{"formula": "initially bare GaN(10-10) with 6.1 N per nm² removed and 3 F put in place of each", "case": "cell area 0.99 nm²", "xc": "r²SCAN+rVV10", "remark": "a rebuilt layer, which a real surface needn't reach", "broken back-bond count per simulation cell": 1}